Computed values

Q: What does PBEsol on r2SCAN geometries give for a substitutional vanadium impurity at the Nb site in NbC (niobium carbide) (Fm-3m)?
A: The magnetic moment of V is 0 μB.

Q: What does PBEsol on r2SCAN geometries give for vacancy-mediated vanadium diffusion in Ta2AlC (tantalum aluminum carbide) (P63/mmc) (on Al's site, paired with a vacancy of Al)?
A: The magnetic moment of V (at the transition state) is 0 μB.

Q: What does DFT-r2SCAN give for interstitial C paired with V substituting for Cu in Cu (Fm-3m) (108-site supercell, 3.06 Å apart, sharing 3 host neighbours, C beside 6 Cu)?
A: The magnetic moment of V is 2.16 μB and the magnetic moment of C is 0.02 μB.